compound; case; theory; remark; result
clean β-Si3N4(0001) slab; "F atom (bonded to S; one of 5 alike) of intact adsorbed SF6, coverage 0.67 × 10¹⁴ cm⁻²"; HSE06 ΔSCF on r2SCAN+rVV10 geometries; "its lab check passed, but had no case like this; the surface is metastable, as it has a lower form; at best metastable, as a reacted form is lower; less sure, as electrons probably drifted into a level that the hole pulls down"; core-level F 1s binding energy (from the vacuum level of the adsorbate-free surface, calibrated to one measured line) 694.56 eV
fluorinated m-HfO2(001) with 7.6 bridging F/nm²; F atom (bonded to 2 Hf of the surface) of reacted NF3 (split into NO (with O from the slab, with no bond to the surface) and 3 × F (on Hf)), coverage 0.95 × 10¹⁴ cm⁻²; r2SCAN ΔSCF on r2SCAN+rVV10 geometries; "its lab check passed, but had no case like this; one of several forms of this termination; the surface is metastable, as it has a lower form; other products may be lower"; core-level F 1s binding energy (from the vacuum level of the adsorbate-free surface, calibrated to one measured line) 692.01 eV
bare, unpassivated (111) Cu2O; "F atom (in C2F3O2; bonded to C; one of 3 alike) of reacted CF3COOH (split into C2F3O2 (on Cu) and H (on O)), coverage 0.81 × 10¹⁴ cm⁻²"; HSE06 ΔSCF on r2SCAN+rVV10 geometries; "its lab check passed, but had no case like this; another termination may be more stable; the surface is metastable, as it has a lower form; includes a rearrangement of the slab; other products may be lower; less sure, as electrons probably drifted into a level that the hole pulls down"; core-level F 1s binding energy (from the vacuum level of the adsorbate-free surface, calibrated to one measured line) 692.90 eV
Si(100)-(2×1) with two F atoms per dimer, one at each end; "F atom (in F4S, which has no bond to the surface; bonded to S; F-S 1.55 Å; one of 2 alike) of reacted SF6 (split into F4S (with no bond to the surface) and 2 × F (on Si)), coverage 0.85 × 10¹⁴ cm⁻²"; HSE06 ΔSCF on r2SCAN+rVV10 geometries; "its lab check passed, but had no case like this; other products may be lower; less sure, as electrons probably drifted into a level that the hole pulls down"; core-level F 1s binding energy (from the vacuum level of the adsorbate-free surface, calibrated to one measured line) 694.33 eV
clean (0001) surface of cobalt; "F atom (bonded to W, and to Co of the surface; F-W 1.99 Å, F-surface Co 2.09 Å; one of 2 alike) of intact adsorbed WF6, coverage 1.19 × 10¹⁴ cm⁻²"; RPBE ΔSCF on r2SCAN+rVV10 geometries; "its lab check passed, but had no case like this; partly dissociated, with a bond stretched by over 18%"; core-level F 1s binding energy (from the Fermi level, calibrated to one measured line) 684.00 eV
hydroxylated wurtzite ZnO(10-10) bearing terminal OH, bridging OH and H2O at 3.0, 3.0 and 3.0 per nm² respectively; "F atom (in F5W; bonded to W; accepting an H bond from O; one of 4 alike) of the adsorbed product of the step O-H* + WF6 → O-WF5* + HF, coverage 0.75 × 10¹⁴ cm⁻²"; PBEsol ΔSCF on r2SCAN+rVV10 geometries; "its lab check passed, but had no case like this; the product may have lower forms; less sure, as electrons probably drifted into a level that the hole pulls down"; core-level F 1s binding energy (from the vacuum level of the adsorbate-free surface, calibrated to one measured line) 690.61 eV
bare anatase TiO2(101); "F atom (bonded to C; one of 2 alike) of intact adsorbed CHF3, coverage 0.86 per nm²"; HSE06 ΔSCF on r2SCAN+rVV10 geometries; its lab check passed, but had no case like this; core-level F 1s binding energy (from the vacuum level of the adsorbate-free surface, calibrated to one measured line) 693.74 eV
bare, unpassivated (110) In0.5Ga0.5As; "F atom (in F2N; bonded to N; one of 2 alike) of reacted NF3 (split into F2N (on As) and F (on Ga and In)), coverage 0.69 × 10¹⁴ cm⁻²"; PBEsol ΔSCF on r2SCAN+rVV10 geometries; "its lab check passed, but had no case like this; the alloy is an ordered stand-in; other products may be lower; less sure, as electrons probably drifted into a level that the hole pulls down"; core-level F 1s binding energy (from the vacuum level of the adsorbate-free surface, calibrated to one measured line) 690.46 eV
nitrided GeO2 on Ge(001); "added F atom (bonded to 1 Ge at 1.75 Å; 0.3 Å into the Ge from the interface) at a Ge dangling bond (backed by three Ge) with added F (charge 0; 0.7 Å into the Ge from the interface) in a stack"; HSE06 ΔSCF; "atoms' shifts narrowly missed their lab check; one small model of the interface"; core-level F 1s binding energy (from the valence band maximum of Ge, calibrated to one measured line) 683.94 eV
fluorinated β-Ga2O3(010) slab with terminal F at 2.9 per nm² and bridging F at 8.7 per nm²; "surface F atom (bonded to Ga, and to Si of the adsorbate; 0.1 Å below the adsorbate-free surface's top heavy atom) beside reacted SiMe3Cl (split into C3H9Si (on F) and Cl (on Ga)), coverage 0.73 × 10¹⁴ cm⁻²"; HSE06 ΔSCF on r2SCAN+rVV10 geometries; "its lab check passed, but had no case like this; the surface is metastable, as it has a lower form; other products may be lower"; core-level F 1s binding energy (from the vacuum level of the adsorbate-free surface, calibrated to one measured line) 692.82 eV
(OH + H)/Si0.5Ge0.5(100) (Si–OH and Ge–H on each dimer, alternate sides of the row); F atom (bonded to Si of the surface) of reacted XeF2 (split into Xe (with no bond to the surface), F (on Ge) and F (on Si)), coverage 0.82 × 10¹⁴ cm⁻²; r2SCAN ΔSCF on r2SCAN+rVV10 geometries; "its lab check passed, but had no case like this; one random arrangement of the alloy; other products may be lower"; core-level F 1s binding energy (from the vacuum level of the adsorbate-free surface, calibrated to one measured line) 690.27 eV
clean (110) surface of molybdenum; "F atom (bonded to Ta, and to Mo of the surface; one of 3 alike) of intact adsorbed TaF5, coverage 0.89 × 10¹⁴ cm⁻²"; PBEsol ΔSCF on r2SCAN+rVV10 geometries; "its lab check passed, but had no case like this; partly dissociated, with a bond stretched by over 18%"; core-level F 1s binding energy (from the Fermi level, calibrated to one measured line) 684.98 eV
AlN(0001), with NH2 on three in four of the top Al atoms and NH3 on the rest; "F atom (no bond to the surface; accepting 2 H bonds from N) of reacted ClF3 (split into ClF2 (with no bond to the surface) and F (on H)), coverage 1.00 per nm²"; r2SCAN ΔSCF on r2SCAN+rVV10 geometries; "its lab check passed, but had no case like this; the slab has an unscreened polarization field; the slab's own field lowers the top's lines by roughly 0.55 eV against the substrate's; other products may be lower"; core-level F 1s binding energy (from the vacuum level of the adsorbate-free surface, calibrated to one measured line) 686.81 eV